Simulation summary

We ran DFT (r2SCAN) on ScMn₂SiC [Cmcm] and found that its magnetic moment is 0.7 μ_B/atom.
We ran DFT (r2SCAN) on AgZn(SeO₄)₂ [C2/m] and found that its magnetic moment is 0.0 μ_B/atom.